Crystal	Space group	System	Method	Result
Al1 B2 N3	Imm2	6 GPa	r²SCAN	cell parameter a 2.705 Å; lattice constant b 8.129 Å; c lattice constant 3.891 Å; density ρ 3.518 g/cm³; mean nearest-neighbour distance 1.606 Å; shortest B–X distance (X in the first shell) 1.563 Å
As1 Ga2 N1	P3m1	(0001) biaxial strain, ε = +0.5%	r²SCAN	cell parameter a 3.602 Å; c lattice constant 5.986 Å; density ρ 5.638 g/cm³; mean nearest-neighbour distance 2.095 Å; shortest As–X distance (X in the first shell) 2.338 Å; distance from As to its farthest first-shell neighbor 2.451 Å